Simulation summary

Q: What does LAK on r2SCAN geometries give for an O atom (bonded to 2 In and 1 Ga; to 2 In, 1 Ga and 1 Zn without the defect; 2.96 Å from the defect) at interstitial H (charge -1; as H on metal; nearest metals Zn at 1.5 Å, Ga at 2.5 Å, Ga at 2.7 Å, In at 2.9 Å and Ga at 3.0 Å) in amorphous InGaZnO4 (cooled at 3 K/ps) (remark: such values missed their lab check; a learned potential made the glass; usually not the lowest form at this charge; includes a lasting rearrangement of the glass)?
A: The C_Q(¹⁷O) is 4.41 MHz.

Q: What does PBEsol ΔSCF on r2SCAN+rVV10 geometries give for an N atom (in a molecule with no bond to the surface; bonded to H and 2 Si; accepting an H bond from O) of intact adsorbed SiMe3(NHSiMe3) on α-cristobalite SiO2(101) with 4.9 single silanols per nm² (coverage 0.61 per nm²) (remark: not checked against measurements)?
A: The core-level N 1s binding-energy shift (relative to N bonded to H and 2 Si in gaseous SiMe3(NHSiMe3)) is 0.45 eV.

Q: What does transition-state theory on optB88-vdW//r2SCAN+rVV10 give for the reaction O-H* + Hf(MeCp)2Me(OMe) → O-Hf(MeCp)2(OMe)* + CH4 (Hf(MeCp)2Me(OMe) = methoxo(methyl)bis(methylcyclopentadienyl)hafnium) at a full inhibitor layer of acetylacetone (enol) (bound by Hacac + OH* → C5H7O2* + H2O; 3.3 per nm²), less one molecule per cell, on amorphous HfO₂ surface bearing 6.7 OH groups per nm² (cell footprint 1.19 nm², gas pressure set to 10 Pa) (remark: not checked against measurements; an unconfirmed saddle; one patch of a glass that a learned potential made; the separated products may be too high; with estimated vibrations)?
A: The common logarithm of the net per-site reaction rate in s⁻¹ at 150 °C, competition from other reactions ignored is -13.8, the common logarithm of the net per-site reaction rate in s⁻¹ at 250 °C, competition from other reactions ignored is -12.1 and the common logarithm of the net per-site reaction rate in s⁻¹ at 350 °C, competition from other reactions ignored is -10.9.